ZrPdAs (P31m), substitutional bismuth impurity at the arsenic site (next to 3 Pd and 6 Zr), site fraction 1/9
functional: HSE03
remark: doubtful: the average over energy may be far from the value at the Fermi level itself, and can even change the other way
electronic DOS in a window of about ±0.4 eV centered on the Fermi energy: 0.528 states/eV per atom

Hf2CS (R3m), substitutional nitrogen impurity at the sulfur site, with 25% nitrogen
functional: HSE06
electronic DOS in a window of about ±0.4 eV centered on the Fermi energy: 0.180 states/eV per atom

Ru12AlGa2 (I4/m)
functional: r2SCAN
electronic DOS in a window of about ±0.4 eV centered on the Fermi energy: 1.137 states/eV per atom
E_mix (ref. Ru4Ga and Ru4Al, both I4/m): -1.381 meV per atom

Y4N3 (Pm-3m), substitutional oxygen impurity at the nitrogen site, site fraction 1/24
functional: BLYP
remark: doubtful
electronic DOS in a window of about ±0.4 eV centered on the Fermi energy: 0.351 states/eV per atom

Y2FeIrGa4 (Amm2)
functional: PBEsol
remark: not the ground state
electronic DOS in a window of about ±0.4 eV centered on the Fermi energy: 0.758 states/eV per atom
degree of spin polarisation around E_F: -29.30 %
largest on-site spin moment: 1.866 μ_B

TaW3Se7Te (P3m1), S substituting for Te, 1 in 4
functional: r2SCAN+rVV10
electronic DOS in a window of about ±0.4 eV centered on the Fermi energy: 0.200 states/eV per atom

Hf3Zr3TiN7 (I4mm), C substituting for N (site 5 of 7), 14.3% C
functional: HISS
electronic DOS in a window of about ±0.4 eV centered on the Fermi energy: 0.264 states/eV per atom

Ti4C3Sb (P63/mmc), substitutional nitrogen impurity at the carbon site (site 2 of 2), with 5.56% nitrogen
functional: PBEsol
electronic DOS in a window of about ±0.4 eV centered on the Fermi energy: 0.429 states/eV per atom

CeMo2CSi2 (P4/mmm), Ga substituting for Si, 1 in 8
functional: r2SCAN
electronic DOS in a window of about ±0.4 eV centered on the Fermi energy: 1.167 states/eV per atom

Ba2Pd4ZnAs3 (P-4m2)
functional: PBEsol
electronic DOS in a window of about ±0.4 eV centered on the Fermi energy: 0.485 states/eV per atom

Ti2V5W5 (P3m1), neutral titanium vacancy defect (14-fold site), simulation box of 36 atoms
functional: r2SCAN-L
electronic DOS in a window of about ±0.4 eV centered on the Fermi energy: 1.202 states/eV per atom

NbSnS2Se2 (P-3m1), V substituting for Sn, 1 in 4
functional: rVV10
electronic DOS in a window of about ±0.4 eV centered on the Fermi energy: 0.468 states/eV per atom
largest on-site spin moment: 1.317 μ_B

Sr2RuZnO6 (C2/m), substitutional potassium impurity at the strontium site, site fraction 1/8
functional: r2SCAN
remark: doubtful: two programs disagree under PBEsol
electronic DOS in a window of about ±0.4 eV centered on the Fermi energy: 0.333 states/eV per atom
degree of spin polarisation around E_F: 94.85 %
net μ_spin per cell: 7 μ_B

Sr2Au4Ga3Al (P-4m2), neutral Ga vacancy (5-fold site), 30-atom cell
functional: r2SCAN+D4
electronic DOS in a window of about ±0.4 eV centered on the Fermi energy: 0.425 states/eV per atom

Mn4Co8Si3Ge (Pm-3m)
functional: PBEsol
electronic DOS in a window of about ±0.4 eV centered on the Fermi energy: 0.391 states/eV per atom
degree of spin polarisation around E_F: 58.00 %
largest on-site spin moment: 2.991 μ_B
magnetocrystalline anisotropy energy (positive for an easy axis): 0.000 meV per atom
MAE per unit volume (positive for easy-axis anisotropy): 0.000 MJ/m³
orbital magnetic moment of the most magnetic element: 0.013 μ_B

Ru2PtGa3 (P4/mmm)
functional: r2SCAN+D3(BJ)-ATM+SOC
electronic DOS in a window of about ±0.4 eV centered on the Fermi energy: 0.442 states/eV per atom

211 MAX phase V2AlC, substitutional bromine impurity at the carbon site, site fraction 1/8
functional: r2SCAN
electronic DOS in a window of about ±0.4 eV centered on the Fermi energy: 0.613 states/eV per atom

Pt9Ag2Au4 (P-1)
functional: r2SCAN
electronic DOS in a window of about ±0.4 eV centered on the Fermi energy: 0.842 states/eV per atom

hcp Y (P63/mmc), scandium substitutional, site fraction 1/36
functional: r2SCAN
electronic DOS in a window of about ±0.4 eV centered on the Fermi energy: 1.620 states/eV per atom

MoVS2Se2 (P-6m2), substitutional bismuth impurity at the molybdenum site, site fraction 1/4
functional: SOGGA
electronic DOS in a window of about ±0.4 eV centered on the Fermi energy: 0.628 states/eV per atom
degree of spin polarisation around E_F: -15.72 %
net μ_spin per cell: 2.835 μ_B
largest on-site spin moment: 0.705 μ_B

Ag (Im-3m)
functional: PBEsol
electronic DOS in a window of about ±0.4 eV centered on the Fermi energy: 0.274 states/eV per atom
elastic constant C11: 108.1 GPa
elastic constant C12: 118.9 GPa
elastic constant C44: 68.19 GPa

Rh5Ge7 (I4mm), substitutional lead impurity at the germanium site (site 1 of 3), site fraction 1/21
functional: SOGGA
electronic DOS in a window of about ±0.4 eV centered on the Fermi energy: 0.413 states/eV per atom

SrAl (Cmcm)
functional: HSE06
electronic DOS in a window of about ±0.4 eV centered on the Fermi energy: 0.615 states/eV per atom

SnGe4 (Imma)
functional: r2SCAN+SOC
electronic DOS in a window of about ±0.4 eV centered on the Fermi energy: 0.045 states/eV per atom